DFT results

Formula; System; Theory; Remark; Result
amorphous In-Ga-Zn-O (In:Ga:Zn = 1:2:1); O atom (bonded to 2 Ga and 1 Zn at 1.80 to 1.95 Å), defect-free quenched configuration #3; LAK on r2SCAN geometries; "such values missed their lab check; a learned potential made the glass"; electric quadrupole coupling constant C_Q of the O-17 nucleus 4.83 MHz
melt-quenched amorphous InGaZnO₄ (quench rate 270 K/ps); "O atom (bonded to 1 In, 1 Ga and 1 Zn; 3.46 Å from the defect) at interstitial H (charge -1; as a hydroxyl; nearest metals Zn at 2.5 Å, Ga at 2.6 Å, Zn at 2.6 Å, Ga at 2.8 Å and In at 2.8 Å)"; LAK on r2SCAN geometries; "such values missed their lab check; a learned potential made the glass; it may ionize in a larger cell; metals trap two of the electrons, and in HSE06 such forms are almost never as stable as charge +1"; electric quadrupole coupling constant C_Q of the O-17 nucleus 4.83 MHz
amorphous In-Ga-Zn-O (In:Ga:Zn = 2:3:1); O atom (bonded to 1 In, 1 Ga and 1 Zn at 1.79 to 2.12 Å), defect-free quenched configuration #1; r2SCAN; "such values missed their lab check; a learned potential made the glass"; "electric quadrupole coupling constant C_Q of the O-17 nucleus -5.31 MHz; quadrupolar asymmetry 0.71"
amorphous gallium zinc oxide with an atomic Ga:Zn ratio of 5:1; O atom (bonded to 3 Ga at 1.86 to 1.87 Å), defect-free quenched configuration #1; r2SCAN with semicore states; "such values missed their lab check; a learned potential made the glass"; electric quadrupole coupling constant C_Q of the O-17 nucleus 5.84 MHz
amorphous In-Ga-Zn-O (In:Ga:Zn = 2:1:2); O atom (bonded to 2 In and 2 Zn at 1.97 to 2.19 Å), defect-free quenched configuration #1; r2SCAN with semicore states; "such values missed their lab check; a learned potential made the glass"; electric quadrupole coupling constant C_Q of the O-17 nucleus -2.09 MHz
amorphous indium gallium oxide with an atomic In:Ga ratio of 1:2; "O atom (of a hydroxyl; neighbours In at 2.13 Å (which has 6 O), In at 2.19 Å (5 O), In at 2.30 Å (6 O); H at 1.000 Å; 1.0 Å from the defect) at interstitial H (charge +1; as a hydroxyl; nearest metals Ga at 2.5 Å, In at 2.6 Å, In at 2.6 Å, In at 2.9 Å and In at 2.9 Å)"; r2SCAN; "such values missed their lab check; a learned potential made the glass; includes a lasting rearrangement of the glass"; "electric quadrupole coupling constant C_Q of the O-17 nucleus -4.61 MHz; quadrupolar asymmetry 0.84"
amorphous In-Ga-Zn-O (In:Ga:Zn = 5:1:3); "O atom (neighbours Zn at 1.88 Å (which has 4 O), Zn at 1.91 Å (4 O), In at 2.07 Å (5 O); 3.73 Å from the defect) at an O vacancy (charge 0; the missing O was bonded to 3 In; nearest metals In at 2.0 Å, Zn at 2.2 Å, In at 2.4 Å, In at 2.5 Å and In at 2.9 Å)"; r2SCAN; "such values missed their lab check; a learned potential made the glass; the structure isn't a minimum in HSE06; it may ionize in a larger cell"; "electric quadrupole coupling constant C_Q of the O-17 nucleus 4.36 MHz; quadrupolar asymmetry 0.74"
non-crystalline Ga₂O₃; O atom (bonded to 3 Ga at 1.84 to 1.87 Å), defect-free quenched configuration #4; r2SCAN with semicore states; "such values missed their lab check; a learned potential made the glass"; electric quadrupole coupling constant C_Q of the O-17 nucleus 5.85 MHz
amorphous indium zinc oxide with an atomic In:Zn ratio of 5:1; "O atom (of a hydroxyl; neighbours Zn at 2.06 Å (which has 4 O), In at 2.23 Å (6 O), In at 2.28 Å (5 O); H at 0.982 Å; 0.98 Å from the defect) at interstitial H (charge +1; as a hydroxyl; nearest metals In at 2.4 Å, Zn at 2.5 Å, In at 2.6 Å, Zn at 2.9 Å and In at 3.2 Å)"; r2SCAN; "such values missed their lab check; a learned potential made the glass"; "electric quadrupole coupling constant C_Q of the O-17 nucleus -4.91 MHz; quadrupolar asymmetry 0.83"
amorphous In-Ga-Zn-O (In:Ga:Zn = 2:1:1); "O atom (bonded to 2 In and 1 Ga; 3.67 Å from the defect) at an O vacancy holding one H (charge +1; as H on metal; the missing O was bonded to 3 In and 1 Zn; nearest metals In at 1.9 Å, In at 2.5 Å, Zn at 2.6 Å, In at 2.7 Å and In at 3.3 Å)"; r2SCAN; "such values missed their lab check; a learned potential made the glass; includes a lasting rearrangement of the glass"; "electric quadrupole coupling constant C_Q of the O-17 nucleus 4.84 MHz; quadrupolar asymmetry 0.78"
amorphous In-Ga-Zn-O (In:Ga:Zn = 10:1:1); O atom (bonded to 3 In at 2.19 to 2.25 Å), defect-free quenched configuration #4; HSE06 on r2SCAN geometries; "such values missed their lab check; a learned potential made the glass"; electric quadrupole coupling constant C_Q of the O-17 nucleus 4.88 MHz
amorphous In-Ga-Zn-O (In:Ga:Zn = 4:1:1); "O atom (bonded to 3 In and 1 Ga; 3.32 Å from the defect) at an O vacancy holding one H (charge -1; as H on metal; the missing O was bonded to 2 In and 2 Ga; nearest metals Ga at 1.8 Å, Ga at 2.2 Å, In at 2.3 Å, In at 2.3 Å and Ga at 3.4 Å)"; HSE06 on r2SCAN geometries; "such values missed their lab check; a learned potential made the glass; the structure isn't a minimum in HSE06; it may ionize in a larger cell; metals trap two of the electrons, and in HSE06 such forms are almost never as stable as charge +1"; electric quadrupole coupling constant C_Q of the O-17 nucleus -2.12 MHz